Relaxed structures from a DFT study of these cases:
- bulk monoclinic (P21/c) ZrO2; clamped to the polar phase's lattice in its (001) plane, twofold axis a along the polar phase's long axis
- bulk CsCl-type RuAl; stress-free
- a shorted capacitor of monoclinic (P21/c) ZrO2 (001) between RuAl(110) electrodes; 8 cation planes thick, clamped to the polar phase's lattice, twofold axis a along the polar phase's long axis, CsCl-type RuAl strained to fit the film, abrupt single-domain model

They can include metastable forms, forms that only their symmetry keeps from distorting, and reference structures, such as a clean host or a free molecule. Many lattices were held, and may come from another functional. Learned potentials proposed many of the starting structures, and made any amorphous part.

A periodic stack of film and electrode (30 Al, 96 O, 30 Ru and 48 Zr atoms), relaxed in r2SCAN+rVV10 with its third lattice vector free:
204
Lattice="5.2694 0 0 0 15.1772 0 -1.0361 -2.2084 31.7345" pbc="T T T"
Zr 2.792 7.367 0.063
Zr 2.87 2.352 0.216
O 1.768 9.059 0.432
O 1.592 14.168 0.48
O 1.692 3.986 0.583
O 3.9 10.993 0.931
O 3.943 5.864 1.073
O 4.011 0.841 1.257
O 1.23 11.441 1.259
O 1.312 1.322 1.445
O 1.264 6.335 1.44
O 3.551 13.297 1.937
O 3.717 3.247 1.972
O 3.495 8.171 2.082
Zr 2.439 9.912 2.284
Zr 2.438 4.861 2.417
Zr 2.407 14.936 2.397
Zr 5.033 12.12 2.663
Zr 5.084 1.975 2.844
Zr 5.055 7.076 2.755
O 0.865 8.787 3.011
O 0.879 13.791 3.074
O 0.984 3.645 3.157
O 3.947 10.563 3.661
O 3.904 0.429 3.81
O 3.958 5.504 3.765
O 1.401 11.073 3.924
O 1.366 0.905 4.041
O 1.4 6.001 4.022
O 4.397 2.746 4.725
O 4.466 7.787 4.724
O 4.399 12.835 4.656
Zr 0.253 9.534 4.943
Zr 0.259 4.465 5.016
Zr 0.225 14.537 5.011
Zr 2.861 1.568 5.435
Zr 2.885 6.66 5.4
Zr 2.863 11.693 5.351
O 1.828 8.4 5.63
O 1.791 3.297 5.714
O 1.8 13.419 5.667
O 4.008 10.157 6.342
O 4.011 0.018 6.416
O 4.012 5.096 6.402
O 1.28 0.524 6.633
O 1.289 5.61 6.619
O 1.274 10.672 6.578
O 3.48 12.416 7.339
O 3.475 2.296 7.388
O 3.469 7.375 7.362
Zr 2.426 4.052 7.626
Zr 2.423 9.123 7.59
Zr 2.427 14.153 7.622
Zr -0.2 1.173 8.039
Zr -0.204 6.25 8.019
Zr -0.209 11.296 7.998
O 0.832 8.003 8.248
O 0.828 2.929 8.279
O 0.829 13.042 8.265
O 3.916 -0.378 9.03
O 3.923 4.695 9.022
O 3.919 9.75 8.995
O 1.383 0.135 9.234
O 1.382 5.211 9.224
O 1.385 10.271 9.214
O 4.485 1.886 10.013
O 4.48 6.966 9.986
O 4.469 12.011 9.981
Zr 0.233 3.654 10.229
Zr 0.24 8.721 10.223
Zr 0.233 13.762 10.231
Zr 2.865 0.778 10.641
Zr 2.868 5.855 10.631
Zr 2.872 10.9 10.632
O 1.854 2.546 10.86
O 1.845 7.614 10.863
O 1.839 12.651 10.873
O 4.017 -0.775 11.643
O 4.015 4.298 11.631
O 4.023 9.354 11.631
O 1.279 -0.256 11.834
O 1.285 4.813 11.833
O 1.287 9.873 11.852
O 3.436 1.487 12.619
O 3.459 6.572 12.591
O 3.467 11.619 12.605
Zr 2.425 3.251 12.83
Zr 2.429 13.373 12.846
Zr 2.435 8.329 12.852
Zr -0.208 0.378 13.246
Zr -0.205 5.459 13.23
Zr -0.205 10.511 13.261
O 0.8 2.151 13.457
O 0.829 7.217 13.476
O 0.834 12.259 13.499
O 3.916 3.899 14.227
O 3.918 8.965 14.261
O 3.908 14.008 14.268
O 1.378 -0.635 14.43
O 1.375 4.406 14.457
O 1.384 9.47 14.503
O 4.483 1.098 15.215
O 4.45 6.191 15.16
O 4.469 11.239 15.219
Zr 0.235 2.837 15.447
Zr 0.233 7.927 15.462
Zr 0.24 12.995 15.473
Zr 2.897 5.023 15.816
Zr 2.849 0.002 15.863
Zr 2.889 10.154 15.909
O 1.835 1.774 16.089
O 1.796 6.765 16.104
O 1.814 11.86 16.139
O 4.047 3.512 16.829
O 4.055 8.581 16.88
O 4.02 13.649 16.924
O 1.274 -1.01 16.994
O 1.355 4.051 17.132
O 1.342 9.065 17.185
O 3.628 5.883 17.69
O 3.428 0.77 17.802
O 3.558 10.924 17.831
Zr 2.48 7.471 18.021
Zr 2.411 2.463 18.139
Zr 2.455 12.669 18.144
Zr -0.169 -0.275 18.415
Zr -0.157 4.72 18.368
Zr -0.154 9.822 18.463
O 0.625 1.575 18.674
O 0.871 6.485 18.82
O 0.925 11.501 18.761
O 1.66 -1.033 19.449
O 3.597 3.669 19.403
O 3.499 8.445 19.563
Ru 3.498 -1.246 20.718
Al 1.025 6.32 20.726
Ru 0.109 1.42 20.773
Ru 1.8 3.867 20.813
Ru 1.66 11.427 20.799
Ru -0.088 8.856 20.933
Al 2.442 9.099 20.93
Al 0.79 -1.113 21.035
Al 4.461 3.833 21.039
Ru 3.669 6.508 20.95
Al 4.274 11.547 20.988
Al 2.752 1.275 21.123
Ru 1.732 7.659 22.827
Al 4.393 0.041 22.915
Al 0.96 2.652 22.909
Al 2.684 5.123 22.918
Ru 0.049 5.163 22.895
Al 0.842 10.195 22.928
Ru 3.477 10.218 22.923
Al 2.627 12.742 22.912
Ru 1.748 0.076 23.015
Ru 3.592 2.582 23.002
Al 4.358 7.658 23.042
Ru 0.001 12.736 22.956
Al 0.875 6.433 24.931
Al 2.636 8.939 24.943
Ru 3.481 -1.166 25.006
Ru 0.033 1.388 24.973
Ru 1.752 3.889 25.003
Al 4.396 3.901 24.991
Ru 3.494 6.396 25.007
Ru 0.005 8.947 24.998
Ru 1.731 11.435 24.959
Al 4.385 11.498 25
Al 0.834 -1.204 25.086
Al 2.633 1.354 25.071
Al 2.533 12.649 26.917
Al -0.848 0.24 26.957
Ru -0.029 5.189 26.999
Ru 1.808 7.661 26.959
Al 0.946 10.123 27.044
Ru 3.587 10.194 27.047
Al 0.833 2.607 27.104
Ru 3.504 2.65 27.104
Al 2.608 5.141 27.07
Al -0.852 7.696 27.068
Ru 1.772 0.087 27.195
Ru -0.022 12.614 27.243
Ru 3.776 -1.431 28.68
Al 0.836 6.493 28.911
Al -0.914 4.033 28.99
Al 2.698 8.881 28.98
Al 2.483 1.581 29.13
Ru 1.794 11.414 29.089
Ru -0.157 1.173 29.199
Ru 1.762 3.967 29.152
Ru 3.422 6.46 29.193
Ru 0.121 8.885 29.233
Al 1.242 -1.258 29.252
Al -0.868 11.122 29.332
O 2.662 -1.136 30.502
O 0.268 -0.458 30.633
O 0.178 4.273 30.581
O 3.258 1.343 30.812
O 3.294 11.422 30.873
O 3.428 6.177 31.267
Zr -0.927 -1.965 31.521
Zr -0.843 7.916 31.518
Zr -0.85 2.861 31.624
Zr 1.651 10.351 31.701
